First-principles data

1. stepped silicon (001)-(2×1) surface, rebonded SB edge structure, all other surface sites capped by H, reaction Al(CH3)3(g) → Al(CH3)2* + CH3* (dissociative adsorption) at two neighbouring rebonded atoms at a step's foot (bare Si and bare Si), 4.73 nm² slab cell: rev-vdW-DF2//r2SCAN+rVV10 (remark: not checked against measurements) adsorption energy before reaction (negative if bound) -1.02 eV, reaction energy (from the separated reactants to the product) -2.77 eV
2. bare Ir(111), reaction Ru(tmm)(CO)3 → C7H5O3Ru* + H* (by C-H scission; Ru(tmm)(CO)3 = tricarbonyl(trimethylenemethane)ruthenium), 1.02 nm² cell: r2SCAN+rVV10 (remark: this method missed its lab check on barriers) transition-state energy (relative to the separated reactants) -2.98 eV
3. an isolated pair of neutral S and Fe atoms, lowest electronic state found, relative to the separate atoms: scalar-relativistic Hartree-Fock (remark: not checked against measurements) interaction energy (1.8 Å apart) 0.647 eV
4. a-Si3N4 with an areal density of 4.3 per nm² for NH2 and 4.3 per nm² for NH, tricarbonyl(trimethylenemethane)ruthenium adsorbed on a full inhibitor layer of methanesulfonic acid (bound by MeSO3H + NH2* → CH3SO3* + NH3; 3.4 per nm²), less one molecule per cell,, lateral cell area: 1.16 nm²: transition-state theory on ωB97M-V//r2SCAN+rVV10 (remark: not checked against measurements; one patch of a glass that a learned potential made; the slab has a lower form; with estimated vibrations) Arrhenius activation energy of molecular desorption (250 °C) 0.60 eV, log10 of the rate constant of molecular desorption in s⁻¹ (150 °C) 10.4, log10 of the rate constant of molecular desorption in s⁻¹ (250 °C) 11.8, log10 of the rate constant of molecular desorption in s⁻¹ (350 °C) 12.7
5. amorphous In-Ga-Zn oxide (In:Ga:Zn = 2:1:1), In atom (bonded to 5 O at 2.07 to 2.22 Å), defect-free, quenched sample 1: DFT-r2SCAN (remark: such values missed their lab check, which had only other elements; a learned potential made the glass) quadrupole coupling C_Q of ¹¹⁵In -131 MHz, field-gradient asymmetry η 0.39
6. a-In–Ga–Zn–O with cation ratio In:Ga:Zn = 2:2:1, In atom (bonded to 5 O at 2.04 to 2.32 Å), pristine, quenched model 6: HSE06 on r2SCAN geometries (remark: such values missed their lab check, which had only other elements; a learned potential made the glass) quadrupole coupling C_Q of ¹¹⁵In -159 MHz
7. a-In–Ga–Zn–O with cation ratio In:Ga:Zn = 1:2:1, O atom (bonded to 2 Ga and 1 Zn; 2.89 Å from the defect) at an O vacancy holding two H (charge +2; as one H on metal and a hydroxyl; the missing O was bonded to 1 Ga and 3 Zn; nearest metals Zn at 1.8 Å, Zn at 1.9 Å, Zn at 2.1 Å, Ga at 2.4 Å and In at 3.4 Å): DFT-r2SCAN (remark: not checked against measurements; a learned potential made the glass; without the cell's charged background, about 0.2 eV higher per unit of positive charge; with the core hole its sign may differ) initial-state O 1s binding-energy shift (relative to its element's mean in the defect-free film) 0.10 eV, initial-state O 1s binding-energy shift (relative to the same atom without the defect) 0.10 eV
8. SiO2 on Si0.75Ge0.25(001) strained to Si, Si dangling bond (backed by two Si and one Ge, a model of the Pb1 centre) near the interface, 1.0 Å into the Si0.75Ge0.25 from interface 1, total charge 0, reaction: Si-H + H2O → Si-OH + H2: DFT-r2SCAN (remark: one path at one site in one model; not checked against measurements) forward barrier 2.07 eV
9. aluminum arsenide (F-43m, no. 216), He interstitial at the (111) intrinsic stacking fault, in the q = 0 charge state: PBEsol on r2SCAN geometries (remark: not checked against measurements) segregation energy (on the lowest site in the fault, negative if bound) -0.163 eV
10. wurtzite ZnO co-doped with Li (8.33% of cation sites) and Al (8.33% of cation sites), 0 GPa, Zn40Li4Al4O48 quasirandom supercell, single configuration: DFT-r2SCAN (remark: the same calculation in r2SCAN+rVV10 missed its lab check) optical permittivity perpendicular to c 3.98, optical permittivity along c 4.04
11. amorphous InGaZnO4, In atom (bonded to 5 O; 3.77 Å from the defect) at an O vacancy (charge 0; the missing O was bonded to 1 In, 1 Ga and 1 Zn; nearest metals Ga at 1.8 Å, In at 2.1 Å, Zn at 2.4 Å, Ga at 2.8 Å and Ga at 3.2 Å): HSE06 on r2SCAN geometries (remark: such values missed their lab check, which had only other elements; a learned potential made the glass; it may ionize in a larger cell) quadrupole coupling C_Q of ¹¹⁵In 121 MHz
12. baddeleyite-type hafnium oxide, magnesium at the hafnium position (Mg_{Hf}), net magnetization 1 μB (q = +1), 0 μB (q = 0): DFT-r2SCAN (remark: the same atoms are lower as another defect; this method missed its lab check) transition level above valence band (+1/0) 0.17 eV, transition level below conduction band (+1/0) 4.42 eV
13. atomic Cl overlayer on Si-terminated RhSi(011) in the MnP structure, with axes b < a < c, simulation cell of 1.58 nm² in the surface plane: RPBE//rev-vdW-DF2 (remark: not checked against measurements) mean formation energy per adsorbate (8.8 per nm², against Cl2(g)) -1.39 eV, mean formation energy per adsorbate (10.1 per nm², against Cl2(g)) -1.29 eV
14. tmm adsorbed on N-terminated ε-TaN(10-11), tmm: trimethylenemethane: rev-vdW-DF2 (remark: this method missed its lab check) formation energy (against CH4(g) and H2(g)) 1.83 eV
15. hexagonal gallium nitride, titanium interstitial (Ti_{i}), charge +3, spin 1/2, about Cs symmetry, nucleus: Ga with 4 N at 1.93 to 2.05 Å, 4.2 Å from the atom with the most spin, mean of 2 alike: DD-PBE0 on HSE06 geometries (remark: the isotropic part lacks core polarization) isotropic ⁶⁹Ga hyperfine coupling a -4.52 MHz, axial ⁶⁹Ga hyperfine coupling b (A∥ = a + 2b) -0.44 MHz
16. electron-induced loss of a singly charged hydrogen cation from gas-phase CF3CH2CH3 leaving neutral CF3CH2CH2 and 2 free electrons, parent molecule: 1,1,1-trifluoropropane: ωB97M-V//ωB97X-D3(BJ) thermochemical threshold energy at 0 K 17.81 eV
17. Lu3NiGa5 (P-62m), r2SCAN structure: DFT-PBEsol ballistic conductance per area (across the (0001) plane) 0.275 ×10¹⁵ S/m², ballistic conductance per area (across the (10-10) plane) 0.274 ×10¹⁵ S/m², ballistic conductance per area (across the (11-20) plane) 0.267 ×10¹⁵ S/m², ballistic conductance per area (across the (10-11) plane) 0.297 ×10¹⁵ S/m²
18. AlMe3 adsorbed on hydroxylated bixbyite In2O3(111), with 3.4 bridging OH per nm², molecularly adsorbed at 0.56 per nm²: r2SCAN+rVV10 (remark: at best metastable, as a reacted form is lower in r2SCAN+rVV10) net Bader charge on the adsorbate 0.10 e, vacuum level shift on adsorption 0.34 eV
19. bare α-Al2O3(0001), top Al atom (originally bonded to 3 O) carrying 2 OCH3 (the surface has 2 H on its O atoms), 1.37 nm² cell: r2SCAN+rVV10 Bader charge of the Al atom 2.58 e, total Bader charge of the ligands -1.73 e, outward displacement of the Al atom 0.95 Å, length of the Al atom's shortest bond to the surface 1.77 Å, number of the Al atom's remaining bonds to the surface 3
20. PH3/Cu(111), clean surface, molecularly adsorbed at 1.14 per nm²: vdW-DF2 (remark: the same calculation in r2SCAN+rVV10 missed its lab check) adsorption energy (negative if bound) -0.42 eV
21. 3C-silicon carbide, hydrogen interstitial next to a hydrogen interstitial (H_{i}–H_{i}), charge-state-specific ground-state geometry: DFT-HSE06 (remark: the pair may not be bound; not checked against measurements) transition level above valence band (+2/0) 0.86 eV, pressure coefficient of the transition level's height above the valence band (+2/0) 12 meV/GPa, pressure coefficient of the transition level's depth below the conduction band (+2/0) -14 meV/GPa
22. free-standing (110) slab of monoclinic (P21/c) ZrO2 with 8 cation layers, adsorbate-free (2 × 1) surface unit cell: PBEsol on r2SCAN+rVV10 geometries (remark: not checked against measurements) surface energy (mean of both faces) 1.37 J/m², energy relative to the bulk monoclinic (P21/c) phase 412.6 meV per cation, magnitude of the difference between its faces' vacuum levels 0.00 eV
23. wurtzite Al0.67Sc0.33N(0001) capacitor with short-circuited Al(111) electrodes, 8 cation planes thick, ordered alloy with zigzag chains of the rarer cation, fcc Al strained to fit the film, abrupt single-domain model, with 1/3 O added for each outermost cation at its top interface, polarized toward the top interface: PBEsol with a finer k-mesh on r2SCAN+rVV10 geometries (remark: the same calculation in HSE06 missed its lab check; an electrode reconstructed) electron barrier (interface that the polarization points away from) 0.67 eV, electron barrier (interface that the polarization points toward) 0.57 eV, hole barrier (interface that the polarization points away from) 2.14 eV, hole barrier (interface that the polarization points toward) 2.24 eV
24. m-HfO2(001) on a-SiO2, O atom (bonded to 1 Si at 1.67 Å and 2 Hf at 2.12 to 2.32 Å; 3.0 Å from the defect's centre; 0.5 Å into the monoclinic HfO2 from the interface) at an O vacancy (charge 0; 1.8 Å into the monoclinic HfO2 from the interface) in a stack: PBEsol ΔSCF on HSE06 geometries (remark: atoms' shifts narrowly missed their lab check; one small model of the interface) core-level O 1s binding-energy shift (relative to the mean line inside the monoclinic HfO2 without the defect) 0.89 eV, initial-state part of the O 1s shift (relative to the mean line inside the monoclinic HfO2 without the defect) 0.39 eV, final-state (screening) part of the O 1s shift (relative to the mean line inside the monoclinic HfO2 without the defect) 0.50 eV
25. isolated neutral Fe–Tc atom pair, spin-polarized (unrestricted), lowest state found: scalar-relativistic r2SCAN (remark: spin-contaminated, so the true ground state's may differ) net number of unpaired spins (0.6 Å apart) 3, net number of unpaired spins (1.8 Å apart) 3
26. bare Co(0001) substrate, ordered monolayer of the alcohol C4H10O (R-OH → RO* + ½ H2, R = butyl), surface density 3.81 molecules per nm², 1 in each cell: optB88-vdW on rev-vdW-DF2 geometries (remark: not checked against measurements; uncertain by about 0.2 μB) change in the ferromagnetic slab's spin moment on coating 0.1 μB per molecule
27. gas-phase dissociative ionization e⁻ + Et2O → CH3CHOCH2CH3⁺ + H + 2 e⁻, parent molecule: diethyl ether: r2SCAN-D4//ωB97X-D3(BJ) thermochemical threshold energy at 0 K 10.00 eV
28. bare W(110) substrate, ordered monolayer of the alcohol C18H38O (R-OH → RO* + ½ H2, R = octadecyl), surface density 3.54 molecules per nm², 1 in each cell: optB88-vdW on rev-vdW-DF2 geometries (remark: not checked against measurements; noisy by about 0.05 eV) work function of the uncoated surface 5.07 eV
29. SiH2Cl2 adsorbed at the (011) face of IrSi with Si termination (axis convention b < a < c): rev-vdW-DF2 (remark: this method missed its lab check on binding energies; some starts fell apart, so it may be short-lived) harmonic free energy of adsorption at 10 Pa (200 °C) 0.73 eV, harmonic free energy of adsorption at 10 Pa (300 °C) 0.96 eV, harmonic free energy of adsorption at 10 Pa (400 °C) 1.19 eV
30. a-In–Ga–Zn–O with cation ratio In:Ga:Zn = 2:1:3, Zn atom (bonded to 4 O; to 5 O without the defect; 3.79 Å from the defect) at an O vacancy holding one H (charge -1; as H on metal; the missing O was bonded to 2 In and 1 Zn; nearest metals Zn at 1.8 Å, In at 2.1 Å, In at 2.3 Å, In at 3.3 Å and In at 3.4 Å): DFT-r2SCAN (remark: such values missed their lab check; a learned potential made the glass; metals trap two of the electrons, and in HSE06 such forms are almost never as stable as charge +1; includes a lasting rearrangement of the glass) quadrupole coupling C_Q of ⁶⁷Zn -24.3 MHz, field-gradient asymmetry η 0.26
31. B1 magnesium oxide, tin at the magnesium position (Sn_{Mg}), charge-state-specific ground-state geometry: DD-r2SCAN (remark: not checked against measurements) relaxation volume (charge 0) 17.2 Å³, slope of the formation energy with tensile biaxial strain in the (001) plane (charge 0) -272 meV/%, slope of the formation energy with tensile strain under uniaxial stress along [110] (charge 0) -127 meV/%
32. single Mo adatom on the Ru(0001) surface whose outermost layer is one-quarter Al: DFT-PBEsol (remark: the same calculation in r2SCAN+rVV10 missed its lab check on metal adatoms; the added element's arrangement is assumed) adsorption energy from the free atom (negative if bound) -6.107 eV